DFT results

| Crystal | Symmetry | System | Method | Remark | Result |
|---|---|---|---|---|---|
| doubly H-occupied O vacancy in amorphous gallium zinc oxide (Ga/Zn = 1/1) | - | avg. over sites | HISS | a learned potential made the glass; not checked against measurements | reaction energy (eV/H) for vacancy filling from gaseous H₂, empty q = 0, filled q = 0, Fermi level pinned at the CBM, negative = favorable 0.02 eV; reaction energy (eV/H) for vacancy filling from gaseous H₂, empty q = +2, filled q = 0, Fermi level pinned at the CBM, negative = favorable -0.94 eV |
| formation of the CHF₂⁺/CN⁻ ion pair in electron collisions with free CHF₂CN molecules | - | parent molecule: difluoroacetonitrile | ωB97M-V//ωB97X-D3(BJ) | not checked against measurements | thermochemical reaction threshold ΔE(0 K) 9.48 eV |
| InGaZnO₄ (amorphous, quench rate = 270 K/ps) | - | In atom (bonded to 5 O at 2.04 to 2.38 Å), defect-free, melt-quenched sample 5 | DFT (r2SCAN) | such values missed their lab check, which had only other elements; a learned potential made the glass | ¹¹⁵In quadrupolar coupling constant C_Q 258 MHz; quadrupolar asymmetry 0.27 |
| amorphous 1:1:4 indium-gallium-zinc oxide | - | Zn atom (bonded to 4 O at 1.96 to 2.01 Å), defect-free, melt-quenched sample 2 | DFT (r2SCAN) | such values missed their lab check; a learned potential made the glass; the sign means little, as η is near 1 | electric quadrupole interaction constant C_Q(⁶⁷Zn) 12.8 MHz; quadrupolar asymmetry 0.94 |
| anatase TiO2 with 4 Ga for Ti and 4 Ta for Ti in 8 formula units | - | lowest arrangement found, stress-free, space group P2/c | r2SCAN+rVV10 | not checked against measurements | Ta effective coordination number 5.9; maximum atomic displacement of Ta relative to its ideal position 0.06 Å; maximum atomic displacement of O relative to its ideal position 0.05 Å |
| bare TiN(100) | - | reaction C4H9S* → C4H9* + S* at a full inhibitor layer of butanethiol (bound by BuSH → C4H9S* + ½ H2; 5.6 per nm²), 1.78 nm² cell | r2SCAN+rVV10 | this method missed its lab check on layers' densities and losses; the products may lie far above their lowest places | reaction energy to the adsorbed products 2.11 eV |
| C₂H₆ on the (111) surface of nickel | - | - | rev-vdW-DF2 | this method missed its lab check on binding energies | harmonic free energy of adsorption at 10 Pa and 200 °C 0.71 eV; harmonic free energy of adsorption at 10 Pa and 300 °C 0.90 eV; harmonic free energy of adsorption at 10 Pa and 400 °C 1.08 eV |
| bare Ru(0001) surface | - | reaction [C4H9S]* + HfCp2Cl2 → Cl* + [C4H9S]Hf(C5H5)2Cl (HfCp2Cl2 = dichlorobis(cyclopentadienyl)hafnium) at a full inhibitor layer of butanethiol (bound by BuSH → C4H9S* + ½ H2; 5.7 per nm²), less one molecule per cell,, 1.57 nm² periodic slab, gas held at 10 Pa | transition-state theory on rev-vdW-DF2//r2SCAN+rVV10 | not checked against measurements; a higher saddle may lie on the way; from a constrained structure, not a true saddle; with estimated vibrations | log10(k/s⁻¹) from the adsorbed state at 250 °C -20.6 |
| monoclinic HfO₂ | P2₁/c | S_O, charge -1, spin 1/2, on the O site with 3 Hf at a mean 2.08 Å, about C1 symmetry, nucleus: Hf with 6 O at 2.14 to 2.26 Å and 1 S at 2.39 Å, with the most spin | r2SCAN on HSE06 geometries | - | spin density integrated over the atom's Voronoi cell 0.293 electrons |
| free-standing (101) slab of polar orthorhombic (Pca21) ZrO₂ with 8 cation layers | - | polarization along c, H₂O adsorbed on both sides, 1 per side per 37 Å² surface cell | r2SCAN on r2SCAN+rVV10 geometries | not checked against measurements; includes the effect of the field from its faces' net charge; it may have no barrier to the lower form; only metastable | surface excess energy per unit area relative to the parent crystal and gaseous H₂O at 0 K, averaged over both sides 1.077 J/m2; E_form from bulk monoclinic P21/c and free molecular H₂O at 0 K 361.6 meV per cation |
| beta-Si₃N₄ | - | Irᵢ, total spin moment of 0 μB in the +3 charge state and 1 μB in the +2 charge state | DFT (r2SCAN) | such values missed their lab check | relaxation energy in charge state +3, from the equilibrium geometry of charge state +2 1.04 eV; Huang-Rhys parameter for charge state +3, from the relaxed geometry of charge state +2 17; effective mode energy in charge state +3, one-dimensional +3/+2 configuration coordinate 53 meV; relaxation energy in charge state +2, from the equilibrium geometry of charge state +3 1.05 eV; Huang-Rhys parameter for charge state +2, from the relaxed geometry of charge state +3 20; effective mode energy in charge state +2, one-dimensional +3/+2 configuration coordinate 46 meV |
| pristine Mo(110) | - | F atom (in F3W; bonded to W, and to Mo of the surface; one of 2 alike) of the adsorbed product of the step WF4* → WF3* + F* (earlier: WF6 dissociates at its bond to F, then the fragment gives F to the face), surface concentration Γ = 0.89 nm⁻² | RPBE ΔSCF on r2SCAN+rVV10 geometries | its lab check passed, but had no case like this; the product may have lower forms | fluorine 1s electron binding energy below the Fermi level after calibration against a single experimental peak 684.49 eV |